{"compound": "AgCa2Pt", "space_group": "#225", "method": "r2SCAN+rVV10", "density ρ [g cm⁻³]": 7.19, "formation energy ΔE_cp relative to the most competing phases [meV atom⁻¹]": 30, "cohesive energy per atom [eV atom⁻¹]": 4.04, "electronic density of states at the Fermi level N(E_F) [per eV per atom]": 0.53}
{"compound": "Zr3O2", "space_group": "R-3c", "method": "r²SCAN", "density ρ [g cm⁻³]": 7.06, "formation energy ΔE_cp relative to the most competing phases [meV atom⁻¹]": 64, "cohesive energy per atom [eV atom⁻¹]": 6.84, "electronic density of states at the Fermi level N(E_F) [per eV per atom]": 0.16}
{"compound": "HHf2N", "space_group": "#164", "method": "GGA-PBEsol", "density ρ [g cm⁻³]": 13.56, "formation energy ΔE_cp relative to the most competing phases [meV atom⁻¹]": 49, "electronic density of states at the Fermi level N(E_F) [per eV per atom]": 0.17}
{"compound": "Bi6LiNaPbSn", "space_group": "#160", "method": "r2SCAN+rVV10", "density ρ [g cm⁻³]": 8.49, "cohesive energy per atom [eV atom⁻¹]": 2.58, "electronic density of states at the Fermi level N(E_F) [per eV per atom]": 0.073}
{"compound": "Al2CoGa", "space_group": "#63", "method": "r²SCAN", "density ρ [g cm⁻³]": 5.48, "formation energy ΔE_cp relative to the most competing phases [meV atom⁻¹]": 98, "cohesive energy per atom [eV atom⁻¹]": 3.92, "electronic density of states at the Fermi level N(E_F) [per eV per atom]": 0.19}
{"compound": "FOSb", "space_group": "#14", "method": "r2SCAN+rVV10", "density ρ [g cm⁻³]": 5.47, "formation energy ΔE_cp relative to the most competing phases [meV atom⁻¹]": -8, "cohesive energy per atom [eV atom⁻¹]": 4.12}
{"compound": "Ba2PbSe", "space_group": "#63", "method": "r2SCAN+rVV10", "density ρ [g cm⁻³]": 6.00, "formation energy ΔE_cp relative to the most competing phases [meV atom⁻¹]": 54, "cohesive energy per atom [eV atom⁻¹]": 4.09, "electronic density of states at the Fermi level N(E_F) [per eV per atom]": 0.39}
{"compound": "Ta3CrFe4Sb4", "space_group": "P-43m", "method": "r²SCAN", "density ρ [g cm⁻³]": 10.52, "cohesive energy per atom [eV atom⁻¹]": 4.76, "electronic density of states at the Fermi level N(E_F) [per eV per atom]": 0.225}
{"compound": "AlB8Mg2Sc", "space_group": "#191", "method": "r²SCAN", "density ρ [g cm⁻³]": 3.06, "formation energy ΔE_cp relative to the most competing phases [meV atom⁻¹]": 17, "cohesive energy per atom [eV atom⁻¹]": 5.40, "electronic density of states at the Fermi level N(E_F) [per eV per atom]": 0.12}
{"compound": "BiLa2O2", "space_group": "#63", "method": "r²SCAN", "density ρ [g cm⁻³]": 7.27, "formation energy ΔE_cp relative to the most competing phases [meV atom⁻¹]": -105, "cohesive energy per atom [eV atom⁻¹]": 6.09}
{"compound": "Mg9N8Zn3", "space_group": "#123", "method": "r²SCAN", "density ρ [g cm⁻³]": 2.72, "formation energy ΔE_cp relative to the most competing phases [meV atom⁻¹]": 54, "cohesive energy per atom [eV atom⁻¹]": 3.59}
{"compound": "LiRu2Os3B9", "space_group": "P-62m", "method": "r²SCAN", "density ρ [g cm⁻³]": 10.07, "formation energy ΔE_cp relative to the most competing phases [meV atom⁻¹]": 184, "cohesive energy per atom [eV atom⁻¹]": 6.40, "electronic density of states at the Fermi level N(E_F) [per eV per atom]": 0.25}
{"compound": "Nb4As3Se", "space_group": "P-6m2", "method": "r²SCAN", "density ρ [g cm⁻³]": 7.94, "formation energy ΔE_cp relative to the most competing phases [meV atom⁻¹]": 31, "cohesive energy per atom [eV atom⁻¹]": 5.41, "electronic density of states at the Fermi level N(E_F) [per eV per atom]": 0.39}
{"compound": "Mn2Nd2O7", "space_group": "#36", "method": "r2SCAN+U", "density ρ [g cm⁻³]": 6.65, "formation energy ΔE_cp relative to the most competing phases [meV atom⁻¹]": 12}
{"compound": "GeLi2Se3", "space_group": "#9", "method": "r2SCAN+rVV10", "density ρ [g cm⁻³]": 3.86, "formation energy ΔE_cp relative to the most competing phases [meV atom⁻¹]": 6, "cohesive energy per atom [eV atom⁻¹]": 3.46}
{"compound": "AlRe", "space_group": "#221", "method": "r²SCAN", "density ρ [g cm⁻³]": 12.60, "cohesive energy per atom [eV atom⁻¹]": 5.57, "electronic density of states at the Fermi level N(E_F) [per eV per atom]": 1.033}